Computed values

[r²SCAN] monoclinic Ga2O3, Cl_O–Li_Ga pair, defect charge -1, 4-fold Ga site (Ga–O 1.84–1.87 Å) and 3-fold O site (O–Ga 1.84–1.94 Å) (remark: such values missed their lab check, which had only other elements): initial-state Ga 2p core-level binding-energy shift relative to the perfect crystal, averaged over 2 atoms 3.0 Å from the defect center = -0.67 eV, initial-state Ga 2p core-level binding-energy shift relative to the perfect crystal, averaged over 2 atoms 3.1 Å from the defect center = 0.15 eV, initial-state Ga 2p core-level binding-energy shift relative to the perfect crystal, averaged over 2 atoms 3.6 Å from the defect center = -0.61 eV, initial-state Ga 2p core-level binding energy shift relative to the pristine crystal for an atom 3.7 Å from the defect center = -0.53 eV, initial-state Ga 2p core-level binding energy shift relative to the pristine crystal for an atom 4.1 Å from the defect center = -0.31 eV
[r²SCAN] zinc-blende GaAs (F-43m), As on Ga's site next to Zn on Ga's site, charge -1 (remark: such values missed their lab check, which had only other elements; one k-point can split like atoms by about 0.3 eV): initial-state Ga 2p core-level binding-energy shift relative to the perfect crystal, averaged over 2 atoms 3.5 Å from the defect center = -0.33 eV, initial-state Ga 2p core-level binding-energy shift relative to the perfect crystal, averaged over 2 atoms 5.2 Å from the defect center = -0.13 eV, initial-state Ga 2p core-level binding-energy shift relative to the perfect crystal, averaged over 2 atoms 5.3 Å from the defect center = -0.27 eV, initial-state Ga 2p core-level binding energy shift relative to the pristine crystal for an atom 6.0 Å from the defect center = -0.13 eV